Li/Al co-substituted ZnO in the layered hexagonal phase, kept flat, with cation-site fractions of 16.7% and 16.7%, respectively, stress-free, one quasi-random Zn32Li8Al8O48 cell | DFT-PBEsol (remark: not checked against measurements) | relative energy with respect to the wurtzite phase 71.7 meV per formula unit
Zn/Hf co-substituted Al₀.₆₇Sc₀.₃₃N in the layered hexagonal phase, kept flat, with cation-site fractions of 4.17% and 4.17%, respectively, stress-free, one quasi-random Al28Sc16Hf2Zn2N48 cell | DFT-PBEsol (remark: not checked against measurements) | relative energy with respect to the wurtzite phase 25.1 meV per formula unit
ZB ZnO containing 8.33% sodium and 8.33% aluminum (cation basis), stress-free, one quasi-random Zn40Na4Al4O48 cell | HSE06 on r2SCAN+rVV10 geometries (remark: not checked against measurements) | relative energy with respect to the wurtzite phase 4.5 meV per formula unit
Zr-doped layered hexagonal ZnO with charge-compensating cation vacancies (Zr on 4.17%, vacancies on 4.17% of cation sites), layers held flat, stress-free, one quasi-random Zn44Zr2O48 cell | DFT-r2SCAN (remark: not checked against measurements) | relative energy with respect to the wurtzite phase 82.7 meV per formula unit
ZB GaN containing 12.5% lithium and 25% zirconium (cation basis), stress-free, one quasi-random Ga30Zr12Li6N48 cell | DFT-PBEsol (remark: not checked against measurements) | relative energy with respect to the wurtzite phase 93.8 meV per formula unit
ZB AlN containing 8.33% strontium and 8.33% titanium (cation basis), stress-free, one quasi-random Al40Sr4Ti4N48 cell | r2SCAN+rVV10 (remark: not checked against measurements) | relative energy with respect to the wurtzite phase 46.8 meV per formula unit
layered hexagonal (held flat) ZnO with Ga on 4.17% of the cation sites and compensating vacancies on 2.08% of the cation sites, stress-free, one quasi-random Zn45Ga2O48 cell | HSE06 on r2SCAN+rVV10 geometries (remark: not checked against measurements) | relative energy with respect to the wurtzite phase 116.2 meV per formula unit
rock salt ZnO with Na on 4.17% of the cation sites and B on 4.17% of the cation sites, stress-free, one quasi-random Zn44Na2B2O48 cell | DFT-PBEsol (remark: the same calculation in r2SCAN+rVV10 missed its lab check) | relative energy with respect to the wurtzite phase 213.7 meV per formula unit